According to DFT-r2SCAN, an O atom (bonded to 1 In and 2 Ga; to 2 In and 1 Ga without the defect; 2.90 Å from the defect) at an O vacancy holding one H (charge +1; as H on metal; the missing O was bonded to 1 Ga and 2 Zn; nearest metals Ga at 1.5 Å, Zn at 2.0 Å, Zn at 2.6 Å, Ga at 2.9 Å and Ga at 2.9 Å) in InGaZnO4 (amorphous, quench rate = 3 K/ps) (remark: not checked against measurements; a learned potential made the glass; includes a lasting rearrangement of the glass; without the cell's charged background, about 0.2 eV higher per unit of positive charge; with the core hole its sign may differ) has an initial-state O 1s core-level binding energy shift relative to the O average in the defect-free film of -0.24 eV and an O 1s binding energy shift in the initial-state approximation, relative to the same atom without the defect of 0.25 eV.
According to DFT-r2SCAN, an O atom (bonded to 3 In; 2.89 Å from the defect) at an O vacancy holding two H (charge 0; as two H on metals; the missing O was bonded to 2 In, 1 Ga and 1 Zn; nearest metals Ga at 2.2 Å, Zn at 2.2 Å, In at 2.2 Å, In at 2.3 Å and In at 3.6 Å) in amorphous 10:1:1 indium-gallium-zinc oxide (remark: not checked against measurements; a learned potential made the glass; with the core hole its sign may differ) has an initial-state O 1s core-level binding energy shift relative to the O average in the defect-free film of -0.32 eV and an O 1s binding energy shift in the initial-state approximation, relative to the same atom without the defect of -0.01 eV.
According to DFT-r2SCAN, an O atom (neighbours Ga at 1.82 Å (which has 4 O), In at 2.19 Å (6 O), In at 2.34 Å (6 O), In at 2.35 Å (5 O)) in amorphous 2:1:1 indium-gallium-zinc oxide (melt-quench model no. 4, without defects) (remark: not checked against measurements; a learned potential made the glass) has an initial-state O 1s core-level binding energy shift relative to the O average in the defect-free film of -0.29 eV.